Simulation summary

Q: What does r2SCAN+rVV10 give for the neutral Y vacancy (VY) (site 2 of 2) in yttrium molybdenum carbide Y3MoC3 in #63 (cell size N_atoms = 28)?
A: The density of states within about 0.4 eV of the Fermi level is 0.264 states/eV per atom.

Task: estimate the MS-PBEl result for the neutral Si vacancy (VSi) (site 8 of 15) in ordered Sn0.0625Si0.9375 in #156 (cell size N_atoms = 64).
Answer: density of states within about 0.4 eV of the Fermi level 0.080 states/eV per atom

Q: What does r2SCAN+SOC give for a Ge dopant on a Sn site (GeSn) in lanthanum tin antimonide La4SnSb2 in #122 (sublattice concentration 1/4)?
A: The density of states within about 0.4 eV of the Fermi level is 0.861 states/eV per atom.

Q: What does hybrid DFT (HSE06) give for Rh substituting for Co in B2 CoAl in Pm-3m (1 in 16)?
A: The density of states within about 0.4 eV of the Fermi level is 0.200 states/eV per atom.

Task: estimate the r2SCAN+SOC result for a neutral W-on-Mo antisite in WMoAl2 in P4mm (32-atom cell).
Answer: density of states within about 0.4 eV of the Fermi level 0.475 states/eV per atom

Q: What does DFT (LDA) give for neutral Hf on the Ir site (HfIr) in intermetallic Hf2IrAl3 in #166 (cell size N_atoms = 24)?
A: The density of states within about 0.4 eV of the Fermi level is 0.739 states/eV per atom.

Task: estimate the DFT (r2SCAN) result for intermetallic Au2Bi3 in #194.
Answer: density of states within about 0.4 eV of the Fermi level 0.378 states/eV per atom

Task: estimate the r2SCAN+D3(BJ) result for Bi substituting for Se in Ta2CrS5Se in Cm (1 in 4).
Answer: density of states within about 0.4 eV of the Fermi level 0.288 states/eV per atom, net spin moment of the cell 7.01 μB and largest spin moment on one atom 2.483 μB

Task: estimate the r2SCAN+D3(BJ) result for the indium selenide In3Se4 in #166.
Answer: density of states within about 0.4 eV of the Fermi level 0.170 states/eV per atom

Task: estimate the DFT (r2SCAN) result for Sc6GeS5 in #12.
Answer: density of states within about 0.4 eV of the Fermi level 0.441 states/eV per atom

Q: What does hybrid DFT (HSE06) give for a Cu dopant on a Pd site (CuPd) (14-fold site) in intermetallic Pd5AuIn3 in #193 (sublattice concentration 1/20)?
A: The density of states within about 0.4 eV of the Fermi level is 0.288 states/eV per atom.

Task: estimate the DFT (r2SCAN) result for a Hf dopant on a Ta site (HfTa) (site 2 of 2) in TaSi2C3 in #8 (sublattice concentration 1/6).
Answer: density of states within about 0.4 eV of the Fermi level 0.213 states/eV per atom